Simulation summary

At the hybrid DFT (HSE06) level, the (B_Ge–S_Ge) defect complex in Ge-I (at the measured lattice, charge 0, spin 1/2, about Cs symmetry, nucleus: Ge with 4 Ge at 2.42 to 2.44 Å, 2.42 Å from the atom with the most spin) (remark: rough, as it's sensitive to the k-mesh; the isotropic part lacks core polarization) shows an isotropic ⁷³Ge hyperfine coupling a of -4.64 MHz and an axial ⁷³Ge hyperfine coupling b (A∥ = a + 2b) of -1.93 MHz.

According to rev-vdW-DF2, the band of the Si-N stretch of NH bonded to Ga and Si (mixed with the skeletal bend at Si bonded to three C and N; one mode per cell) at the reacting site after the step N-H* + SiMe3(NMe2) → N-SiMe3* + HNMe2 on GaN(10-10) with 1 ML NH2 atop surface Ga and 1 ML H atop surface N (one per site) (supercell cross-section 1.0 nm²) (remark: the product may have lower forms) has a mean length of the stretching bonds of 1.751 Å.

According to r2SCAN on HSE06 geometries, Se on O's site in monoclinic ZrO2 (space group P21/c) (charge +3, spin 1/2, on the O site with 3 Zr at a mean 2.09 Å, about C1 symmetry, nucleus: O with 1 Se at 1.90 Å and 3 Zr at 2.23 to 2.26 Å, 1.9 Å from the atom with the most spin) (remark: this charge is never the stable one; in a test radical the isotropic part was over 25% off the all-electron value) has an isotropic ¹⁷O hyperfine coupling a of -27.0 MHz and an axial ¹⁷O hyperfine coupling b (A∥ = a + 2b) of -15.6 MHz.

At the r2SCAN on HSE06 geometries level, Au on Si's site next to S on Si's site in diamond cubic Si (space group Fd-3m) (charge +1, spin 1, about C3v symmetry, nucleus: Si with 4 Si at 2.35 to 2.36 Å, 5.9 Å from the atom with the most spin, mean of 3 alike) (remark: the ground state is unsure) shows a net spin on the atom (in its Voronoi cell) of 0.020 electrons.